Simulation summary

1. GeH$_4$ on the Si(100)-(2×1):H surface, one H on every dimer atom, coverage 0.85 per nm², intact: r²SCAN+rVV10 closest nonbonded contact between adsorbate Ge and surface H 3.03 Å, maximum change in Ge–H bond length upon adsorption 0.006 Å